Simulation summary

Calculations on F on O's site next to Zr on Hf's site in HfO2 in Pca21 (charge 0, spin 1/2, on the O site with 3 Hf at a mean 2.10 Å, about C1 symmetry, nucleus: Zr with 6 O at 2.10 to 2.38 Å and 1 F at 2.21 Å, part of the defect and with the most spin) with PBEsol on HSE06 geometries (remark: the electron may be partly the host's own) yield a net spin on the atom (in its Voronoi cell) of 0.395 electrons.

Calculations on Ti on Si's site next to interstitial H in 4H-SiC in P63mc (4H polytype, charge 0, spin 1/2, on the quasi-cubic site of Si, about Cs symmetry, nucleus: Si with 4 C at 1.88 to 1.91 Å, 3.39 Å from the atom with the most spin) with r²SCAN on HSE06 geometries (remark: this charge is never the stable one) yield a net spin on the atom (in its Voronoi cell) of 0.019 electrons.